formula; space group; functional; formation energy [eV/atom]
CdHgTl2O4; #123; r2SCAN meta-GGA; -0.62